Simulation summary

Calculations on a Mn substitutional on Mo in orthorhombic molybdenum hemicarbide in No. 60 with PBEsol on r²SCAN geometries yield a magnetic moment of Mn of 2.20 μB.
With r2SCAN, we obtain for the Mn–Mn solute pair (both atoms on Ru lattice sites) in hexagonal ruthenium metal in No. 194 (96-site supercell, 5.05 Å apart, on lattice sites 5.06 Å apart, sharing 1 host neighbour, antiparallel moments) (remark: the functionals find different magnetic states; this functional magnetizes the host in some of these cells, perhaps spuriously) a magnetic moment of Mn of 3.23 μB.